Simulation summary

orthorhombic VTaO<sub>4</sub> in Cmmm; PBE; density of states N(E) averaged over approximately E<sub>F</sub> ± 0.4 eV 0.486 states/eV per atom; spin polarization near E<sub>F</sub> 91.65 %; maximum local spin moment 1.755 μ_B
trigonal Si<sub>6</sub>Ge<sub>5</sub>Sn in P3m1; PW91; density of states N(E) averaged over approximately E<sub>F</sub> ± 0.4 eV 0.075 states/eV per atom
rhombohedral silver tin diselenide in R-3m; PBEsol; density of states N(E) averaged over approximately E<sub>F</sub> ± 0.4 eV 0.281 states/eV per atom
tetragonal ScTiN<sub>2</sub> in P4/mmm; r2SCAN; density of states N(E) averaged over approximately E<sub>F</sub> ± 0.4 eV 0.273 states/eV per atom